Calculations on tetragonal BeH$_2$ (I-42d, #122) with DFT-HSE06 yield a theoretical E$_g$ of 5.86 eV.